Formula  Space group  Functional  Total magnetic moment per atom [μB/atom]
VTa4Sb4  I4/m  r2SCAN  0.00